DFT results

At the DFT-PBEsol level, polar orthorhombic (Pca21) Hf0.5Zr0.5O2 with Ge on 3.12% of the cation sites and uncompensated vacancies on 3.12% of the O sites (stress-free, one quasi-random Zr16Hf15GeO62 cell, uniform polarization reversal with oxygen crossing the cation planes, through Pbcm) (remark: the same calculation in r2SCAN+rVV10 missed its lab check; real films switch at far lower fields) shows an intrinsic coercive field from the path's steepest slope (forward) of 14.2 MV/cm and an intrinsic coercive field from the path's steepest slope (backward) of 14.6 MV/cm.
At the DFT-r2SCAN level, polar orthorhombic (Pca21) Hf0.5Zr0.5O2 with Gd on 6.25% of the cation sites and compensating vacancies on 1.56% of the O sites ((001) film at +1% biaxial strain, one quasi-random Hf15Zr15Gd2O63 cell, uniform polarization reversal with oxygen crossing the cation planes, through Pbcm) (remark: the same calculation in r2SCAN+rVV10 missed its lab check; real films switch at far lower fields) shows an intrinsic coercive field from the path's steepest slope (forward) of 17.5 MV/cm and an intrinsic coercive field from the path's steepest slope (backward) of 17.0 MV/cm.
At the DFT (LDA) level, Ce-substituted Pca2₁ HfO$_2$, 6.25% of cation sites ((111) film at -3% biaxial strain, one quasi-random Hf30Ce2O64 cell, uniform polarization reversal with oxygen crossing the cation planes, through Pbcm) (remark: the same calculation in r2SCAN+rVV10 missed its lab check; real films switch at far lower fields) shows an intrinsic coercive field from the path's steepest slope (forward) of 18.5 MV/cm and an intrinsic coercive field from the path's steepest slope (backward) of 16.7 MV/cm.
According to r2SCAN+rVV10, scandium-doped wurtzite AlN (16.7% of cation sites) ((0001) film at -2% biaxial strain, one quasi-random Al40Sc8N48 cell, uniform polarization reversal through the layered hexagonal structure) (remark: this method missed its lab check; real films switch at far lower fields) has an intrinsic coercive field from the path's steepest slope (forward) of 39.2 MV/cm and an intrinsic coercive field from the path's steepest slope (backward) of 39.4 MV/cm.
At the DFT-PBEsol level, Pca2₁ ZrO$_2$ with 6.25% Sc on cation sites, compensated by vacancies on 1.56% of O sites ((001) film at -2% biaxial strain, one quasi-random Zr30Sc2O63 cell, uniform polarization reversal with the polar and spacer layers swapping roles) (remark: the same calculation in r2SCAN+rVV10 missed its lab check; real films switch at far lower fields) shows an intrinsic coercive field from the path's steepest slope (forward) of 8.2 MV/cm and an intrinsic coercive field from the path's steepest slope (backward) of 6.5 MV/cm.
According to DFT-r2SCAN, Pca2₁ HfO$_2$ with 3.12% Mg on cation sites, compensated by vacancies on 1.56% of O sites ((111) film at +3% biaxial strain, one quasi-random Hf31MgO63 cell, uniform polarization reversal with the polar and spacer layers swapping roles) (remark: the same calculation in r2SCAN+rVV10 missed its lab check; another path to the same state is lower; real films switch at far lower fields) has an intrinsic coercive field from the path's steepest slope (forward) of 11.4 MV/cm and an intrinsic coercive field from the path's steepest slope (backward) of 8.6 MV/cm.
At the DFT (LDA) level, Pca2₁ ZrO$_2$ with 6.25% Y on cation sites, compensated by vacancies on 1.56% of O sites ((111) film at 0% biaxial strain, one quasi-random Zr30Y2O63 cell, uniform polarization reversal through the tetragonal structure) (remark: the same calculation in r2SCAN+rVV10 missed its lab check; real films switch at far lower fields) shows an intrinsic coercive field from the path's steepest slope (forward) of 8.1 MV/cm and an intrinsic coercive field from the path's steepest slope (backward) of 7.0 MV/cm.
At the DFT-r2SCAN level, Ti-substituted Pca2₁ Hf$_{0.5}$Zr$_{0.5}$O$_2$, 6.25% of cation sites ((111) film at -3% biaxial strain, one quasi-random Hf15Zr15Ti2O64 cell, uniform polarization reversal with the polar and spacer layers swapping roles) (remark: the same calculation in r2SCAN+rVV10 missed its lab check; real films switch at far lower fields) shows an intrinsic coercive field from the path's steepest slope (forward) of 11.0 MV/cm and an intrinsic coercive field from the path's steepest slope (backward) of 11.0 MV/cm.
According to r2SCAN+rVV10, polar orthorhombic (Pca21) ZrO2 with Te on 6.25% of the cation sites (stress-free, one quasi-random Zr30Te2O64 cell, uniform polarization reversal with oxygen crossing the cation planes, through Pbcm) (remark: this method missed its lab check; real films switch at far lower fields) has an intrinsic coercive field from the path's steepest slope (forward) of 15.2 MV/cm and an intrinsic coercive field from the path's steepest slope (backward) of 16.0 MV/cm.
According to DFT-PBEsol, boron-doped wurtzite Al$_{0.67}$Sc$_{0.33}$N (16.7% of cation sites) ((0001) film at -3% biaxial strain, one quasi-random Al24Sc16B8N48 cell, uniform polarization reversal through the layered hexagonal structure) (remark: the same calculation in r2SCAN+rVV10 missed its lab check; real films switch at far lower fields) has an intrinsic coercive field from the path's steepest slope (forward) of 29.9 MV/cm and an intrinsic coercive field from the path's steepest slope (backward) of 28.5 MV/cm.
At the r2SCAN+rVV10 level, gadolinium-doped wurtzite GaN (8.33% of cation sites) ((0001) film at +2% biaxial strain, one quasi-random Ga44Gd4N48 cell, uniform polarization reversal through the layered hexagonal structure) (remark: this method missed its lab check; real films switch at far lower fields) shows an intrinsic coercive field from the path's steepest slope (forward) of 34.9 MV/cm and an intrinsic coercive field from the path's steepest slope (backward) of 34.9 MV/cm.
At the DFT-PBEsol level, scandium-doped wurtzite GaN (33.3% of cation sites) ((0001) film at 0% biaxial strain, one quasi-random Ga32Sc16N48 cell, uniform polarization reversal through the layered hexagonal structure) (remark: the same calculation in r2SCAN+rVV10 missed its lab check; real films switch at far lower fields) shows an intrinsic coercive field from the path's steepest slope (forward) of 24.0 MV/cm and an intrinsic coercive field from the path's steepest slope (backward) of 24.1 MV/cm.
At the r2SCAN+rVV10 level, Pca2₁ ZrO$_2$ with 12.5% In on cation sites, compensated by vacancies on 3.12% of O sites (stress-free, one quasi-random Zr28In4O62 cell, uniform polarization reversal with oxygen crossing the cation planes, through Pbcm) (remark: this method missed its lab check; real films switch at far lower fields) shows an intrinsic coercive field from the path's steepest slope (forward) of 13.8 MV/cm and an intrinsic coercive field from the path's steepest slope (backward) of 13.6 MV/cm.
According to DFT (LDA), Pca2₁ HfO$_2$ with 6.25% Al on cation sites, compensated by vacancies on 1.56% of O sites (stress-free, one quasi-random Hf30Al2O63 cell, uniform polarization reversal with oxygen crossing the cation planes, through Pbcm) (remark: the same calculation in r2SCAN+rVV10 missed its lab check; real films switch at far lower fields) has an intrinsic coercive field from the path's steepest slope (forward) of 19.9 MV/cm and an intrinsic coercive field from the path's steepest slope (backward) of 17.3 MV/cm.
According to DFT-r2SCAN, wz-AlN:Mg,Ta with 16.7% Mg and 8.33% Ta as percentages of all cation sites (stress-free, one quasi-random Al36Mg8Ta4N48 cell, uniform polarization reversal through the layered hexagonal structure) (remark: the same calculation in r2SCAN+rVV10 missed its lab check; real films switch at far lower fields) has an intrinsic coercive field from the path's steepest slope (forward) of 21.8 MV/cm and an intrinsic coercive field from the path's steepest slope (backward) of 20.3 MV/cm.
At the DFT-r2SCAN level, polar orthorhombic (Pca21) Hf0.5Zr0.5O2 with Sc on 6.25% of the cation sites and compensating vacancies on 1.56% of the O sites (stress-free, one quasi-random Hf15Zr15Sc2O63 cell, uniform polarization reversal with the polar and spacer layers swapping roles) (remark: the same calculation in r2SCAN+rVV10 missed its lab check; another path to the same state is lower; real films switch at far lower fields) shows an intrinsic coercive field from the path's steepest slope (forward) of 14.7 MV/cm and an intrinsic coercive field from the path's steepest slope (backward) of 12.8 MV/cm.